[MEAM (force field)] MnFe3 (Pm-3n) (remark: doubtful: the cell and its end members may not have kept one structure): mixing energy relative to Mn and Fe in the Pm-3n structure = -35.07 meV per atom
[MEAM (force field)] Mn3Fe5 (R32) (remark: doubtful: the cell and its end members may not have kept one structure): mixing energy relative to Mn and Fe in the Pm-3n structure = -25.91 meV per atom